Calculated properties

According to r2SCAN meta-GGA, orthorhombic HfTiMoC₂N (Imm2) has a mean distance from Ti to its 6 nearest neighbours of 2.181 Å.
At the r2SCAN meta-GGA level, monoclinic thorium zirconium titanium oxide (ThZrTiO₆) (Cm) shows a mean distance from Ti to its 6 nearest neighbours of 1.990 Å and a mean distance from Zr to its 6 nearest neighbours of 2.091 Å.